Calculated properties

amorphous In-Zn oxide (In:Zn = 1:3), In atom (neighbours O at 2.10, 2.19, 2.20, 2.21 and 2.37 Å; nearest metal Zn at 3.02 Å; 2.1 Å from the defect) at an O vacancy holding one H (charge 0; as H on metal; the missing O was bonded to 1 In and 3 Zn; nearest metals Zn at 1.6 Å, In at 2.1 Å, Zn at 2.1 Å, Zn at 2.1 Å and Zn at 3.1 Å)
functional: LAK on r2SCAN geometries
remark: a learned potential made the glass; it may ionize in a larger cell; this form is never the stable one in HSE06
integrated s spin density within the atom's PAW sphere: 0.027 electrons
p-orbital spin population in the atom's PAW sphere: 0.022 electrons
l = 2 spin population in the atom's PAW augmentation sphere: 0.006 electrons

O vacancy near the interface of amorphous HfO₂ on single-layer MoS₂, interface 2, depth 1.6 Å into a-HfO₂, 3 hafnium neighbors
functional: HSE06+D3(BJ)
remark: one site in one model; shallow levels aren't counted; the defect moves or rebonds away from this site; a lower structure may be missing
most stable charge state from VBM to CBM of ML MoS₂: 2 e

fully H-covered Ge(111) surface (one terminal H per first-layer Ge), band of the rock of CH3 bonded to N (mixed with the antisymmetric deformation of CH3 bonded to N; the highest in wavenumber of 3 such; 3 modes per cell) at the reacting site after the step Ge-H* + Hf(NMe2)4 → Ge-Hf(NMe2)3* + HNMe2, cell area 1.2 nm²
functional: DFT-PBEsol
remark: the product may have lower forms
harmonic vibrational frequency (intensity-weighted average): 1246 cm-1

gaseous BiPh, name: phenylbismuth
functional: binary-encounter-Bethe (BEB) theory on G0W0 levels//ωB97X-D3(BJ)
remark: not checked against measurements
total ionization cross section at an incident electron energy of 50 eV: 19.1 Å²
total ionization cross section at an incident electron energy of 70 eV: 19.4 Å²
total ionization cross section at an incident electron energy of 100 eV: 18.3 Å²
total ionization cross section at an incident electron energy of 200 eV: 13.9 Å²
total ionization cross section at an incident electron energy of 500 eV: 7.93 Å²
total ionization cross section at an incident electron energy of 1000 eV: 4.75 Å²

bare Si(111) reconstructed 2×2 with adatoms and rest atoms, C atom (bonded to H, C and N; one of 2 alike) of intact adsorbed pyridine, θ = 0.65 nm⁻²
functional: r2SCAN+rVV10
remark: the real surface's full reconstruction is left out
internuclear distance of the carbon-hydrogen bond: 1.08 angstrom
d_C-C: 1.34 angstrom
internuclear distance of the carbon-nitrogen bond: 1.41 angstrom
height along the surface normal, measured from the adsorbate-free slab's topmost heavy atom: 1.2 angstrom

NH₂/NH-terminated β-Si₃N₄(0001) (6.0 NH₂ nm⁻², 6.0 NH nm⁻²), band of the antisymmetric Si-N stretch of NH bonded to two Si (the lower in wavenumber of 2 such; one mode per cell) at the reacting site after the step N-H* + Si(nPr)Cl3 → N-Si(nPr)Cl2* + HCl, cell area 1.5 nm²
functional: rev-vdW-DF2
remark: not checked against measurements; the product may have lower forms; less sure, as it couples to atoms that were held
out-of-plane IR intensity per cell: 0.2 km/mol

the aqueous reaction H3PO4 + SnF3(OSi(OH)3) → SnF3(OP(O)(OH)2) + Si(OH)4, undissociated molecules at 1 mol/L in pure water, no explicit solvent
functional: r2SCAN-D4/SMD//B3LYP-D4
remark: checked against only a few measurements
ΔG at 25 °C: 5.5 kJ mol⁻¹

CH₃CH(CH₃)OH(ads) → CH₃CH(CH₃)O(ads) + H(ads) on Ru(0001) at a CO precoverage of 9.8 nm⁻², surface cell area 1.02 nm²
functional: optB88-vdW//rev-vdW-DF2
remark: the same calculation in rev-vdW-DF2 missed its lab check on clean surfaces' barriers; the barrier may be too high, as the path starts above the reactants' lowest state
activation barrier relative to the adsorbed reactant: 1.07 eV
coverage-induced shift of the transition-state energy from its clean-surface value, both relative to the gas phase: 0.12 eV

transition state 2 of the aqueous-phase Si(OH)₃-OSiH₃ + H₃PO₄ reaction (Si–O scission, cluster model of SiO₂), 6 further explicit waters, etchant at 1 mol/L, associative path; at this point: H transfer
functional: B3LYP-D4/C-PCM
Si–O(leaving group) distance: 1.841 angstrom
magnitude of the imaginary frequency ν‡: 329 cm-1

substrate-free 1L 2H-WTe₂ with one Cl adatom
functional: rev-vdW-DF2
remark: such values missed their lab check
(+/0) thermodynamic transition level above the valence band edge: -0.04 eV
(+/0) thermodynamic transition level below the conduction band edge: 1.13 eV
(+1/0) charge transition level relative to the vacuum level: -4.93 eV
(0/-) thermodynamic transition level above the valence band edge: 0.36 eV
(0/-) thermodynamic transition level below the conduction band edge: 0.73 eV
(0/-1) charge transition level relative to the vacuum level: -4.53 eV

4H-silicon carbide, S-for-Si substitution, 4H polytype, charge +2, C3v symmetry, local vibrational mode: the 2nd highest of 3, mostly of atoms other than the defect's S, 2-fold degenerate, in a phonon gap
functional: PBEsol at r2SCAN's lattice
remark: its lab check passed, but had no case like this
harmonic vibrational wavenumber: 693 cm-1

reaction Rh(CH2CHCHCH2)(Cp)* + O* → Rh(CH2CHCHCH)(Cp)* + OH* on Rh(100)
functional: harmonic transition-state theory on optB88-vdW//rev-vdW-DF2
remark: the same calculation in rev-vdW-DF2 missed its lab check on barriers; an adsorbate's ring lies on the surface, and has nearly left its metal
common logarithm of the rate constant of the forward reaction in s⁻¹ per site, at 200 °C and unit coverages: -0.3
common logarithm of the rate constant of the forward reaction in s⁻¹ per site, at 300 °C and unit coverages: 1.7
common logarithm of the rate constant of the forward reaction in s⁻¹ per site, at 400 °C and unit coverages: 3.2
log10 of the reverse rate coefficient in s⁻¹ per surface site at 300 °C, for unit coverages of the reacting species: -0.8